AlBNP (Cm) by PET-OMat-S (machine-learned potential) → cell volume per atom 12.0 Å3/atom
In2GaTe2Se (P3m1), neutral Se vacancy defect (Vac_Se), supercell of 24 atoms by DFT-PBEsol → mean outward relaxation of the nearest neighbours around the defect -0.252 Å, greatest distance moved by any host atom 1.467 Å
AlBSb2 (R3m) by WC → average DOS within approximately ±0.2 eV of the Fermi level 0.054 states/eV per atom
L1₁-ordered PtCu (11-20), 8.1 Å thin film by DFT-PBEsol → surface formation energy 2.28 J/m2